Simulation summary

compound, space group, method, result
triclinic Li8TaO6 (lithium tantalum oxide), P-1, r2SCAN meta-GGA, minimum lithium–oxygen bond distance d_min 1.85 angstrom; minimum tantalum–oxygen bond distance d_min 2.02 angstrom
trigonal Ba3Sc2MoO9 (barium scandium molybdenum oxide), P-3m1, r2SCAN meta-GGA, minimum molybdenum–oxygen bond distance d_min 1.93 angstrom; minimum scandium–oxygen bond distance d_min 2.02 angstrom; minimum barium–oxygen bond distance d_min 2.87 angstrom
trippkeite (CuAs2O4), -, r2SCAN meta-GGA, minimum arsenic–oxygen bond distance d_min 1.77 angstrom; minimum copper–oxygen bond distance d_min 1.93 angstrom
Chevrel-phase YMo6S8, R-3, r2SCAN meta-GGA, minimum molybdenum–sulfur bond distance d_min 2.41 angstrom; minimum yttrium–sulfur bond distance d_min 2.70 angstrom
cubic YbFe4P12 (ytterbium iron phosphide), Im-3, r2SCAN meta-GGA, minimum iron–phosphorus bond distance d_min 2.24 angstrom; minimum ytterbium–phosphorus bond distance d_min 2.97 angstrom
rhombohedral MgMnO3 (magnesium manganese oxide), R-3, r²SCAN+U, minimum manganese–oxygen bond distance d_min 1.90 angstrom; minimum magnesium–oxygen bond distance d_min 2.01 angstrom
Sr2Cu2Zn, Immm, r2SCAN meta-GGA, minimum copper–zinc bond distance d_min 2.47 angstrom; minimum strontium–copper bond distance d_min 3.24 angstrom
BaAlSi5O2N7, P1, r2SCAN meta-GGA, minimum silicon–oxygen bond distance d_min 1.62 angstrom; minimum silicon–nitrogen bond distance d_min 1.68 angstrom; minimum aluminum–oxygen bond distance d_min 1.77 angstrom; minimum barium–nitrogen bond distance d_min 2.73 angstrom